DFT results

## C1 N4 Ta2 W3 (space group No. 187), P on the C site (P_C), substituted fraction x = 1/4
PBEsol results
substitution energy: 1.24 eV

## Ga6 S2 Se1 Te3, nanosheet
PBE+D4 results
theoretical band gap: 1.53 eV

## Al2 Hf1 N4 Zr1 (space group No. 10)
PBEsol results
remark: doubtful: it includes the strain energy of another functional's geometry
energy of mixing from ZrAlN2 and HfAlN2 in the P-3m1 structure: -1.623 meV/atom

## Mg2 O5 Zn3 (space group No. 166), Cu on the Zn site (Cu_Zn) (site 2 of 2), substituted fraction x = 1/12
PBEsol+U results
net spin moment of the cell: 1 μB
largest spin moment on one atom: 0.666 μB

## Co1 P1 W1(0 0 1) surface (space group No. 62), thickness t = 6.7 Å
r2SCAN results
remark: doubtful: it includes the strain energy of another functional's geometry
surface energy: 2.59 J/m²

## Al1 N5 Sc4 (space group No. 166), neutral Al-site vacancy (V_Al), 40-site supercell
PBE results
remark: doubtful: the moment doesn't fit the electron count, so bands are partly filled on this k-mesh
net spin moment of the cell: 1.593 μB
largest spin moment on one atom: 0.195 μB

## Cd2 Hg3 Se1 Te4 (space group No. 44)
PBE results
lowest optical phonon at the zone centre (negative if imaginary): 17.52 cm⁻¹

## C3 Ge1 Si4 (space group No. 215), H on the C site (H_C), substituted fraction x = 1/12
PBEsol results
density of states within about 0.4 eV of the Fermi level: 0.070 states/eV per atom

## Ag1 Al2 Cu1 (space group No. 99)
LDA results
volume: 14.4 Å³ per atom

## Co3 Ir1 Ru1 (space group No. 107)
MACE-MPA-0 (machine-learned potential) results
shear modulus (Hill average): 125.6 GPa
Young's modulus (Hill average): 321.2 GPa
elastic constant C11: 447.5 GPa
elastic constant C12: 91.23 GPa
elastic constant C13: 197.3 GPa
elastic constant C33: 310.6 GPa

## Br2 Cs1 Li1 (space group No. 129), neutral Br-site vacancy (V_Br) (6-fold site), 32-atom supercell, elemental reference states
PBEsol results
remark: doubtful: it includes the strain energy of another functional's geometry
formation energy: 4.18 eV

## Mg2CdHg2S5 (space group I-4m2), (100) surface, 6.1 Å film
HSEsol results
remark: doubtful: the cells may differ in a second way, such as a distortion that only some of them made, so their differences needn't come from the stated change
theoretical smallest direct gap: 2.438 eV

## BaTeO3 (space group P21/m), (001) surface, 13.5 Å film
r2SCAN results
ionization potential: 5.33 eV

## BaSrTi2O6 (BST50) (space group No. 44)
PBE results
formation energy: -3.09 eV per atom

## Au1 Ir1 Mn2 (space group No. 123)
MACE-MPA-0 (machine-learned potential) results
remark: not the ground state
elastic constant C44: 83.29 GPa
Poisson's ratio (Hill average): 0.319
longitudinal speed of sound in a polycrystal: 4.016 km/s
transverse speed of sound in a polycrystal: 2.069 km/s
elastic Debye temperature: 277.6 K

## Mg1 O2 Zn1 (space group No. 166), neutral Zn-site vacancy (V_Zn), 28-site supercell
r²SCAN+D3(BJ) results
net spin moment of the cell: 2 μB
largest spin moment on one atom: 0.156 μB

## Mo3 Se3 Tl1 (space group No. 176), Ag on the Tl site (Ag_Tl), substituted fraction x = 1/4
LDA results
remark: doubtful: it includes the strain energy of another functional's geometry
substitution energy: 1.46 eV

## O1-cobalt dioxide, nanosheet, 3-layer slab
PBE+D3(BJ) results
mean distance to the nearest neighbour: 1.877 Å
height between the outermost atoms: 10.76 Å
mean spacing of the layers: 4.436 Å

## Fe3 Re1(10-11) surface (space group No. 194), thickness t = 8.8 Å
r2SCAN results
remark: doubtful
density of states within about 0.2 eV of the Fermi level: 1.087 states/eV per atom

## HgSO4 (mercuric sulfate), nanosheet
PBE results
electron affinity: 5.23 eV

## F1 H3 Na4 (space group No. 221)
PW91 results
formation energy: -0.84 eV per atom

## InI (indium(I) iodide) (space group No. 63), (0 1 0) facet, thickness t = 6.2 Å
LDA results
electron affinity: 3.00 eV

## Al6 Co2 Rh1 Ru3(1 0 0) surface (space group No. 10), thickness t = 12.4 Å
PBE results
work function: 4.58 eV

## Ge1 Ni1 Pt1 Si1(0 1 0) surface (space group No. 11), thickness t = 3.5 Å
r2SCAN results
surface energy: 1.15 J/m²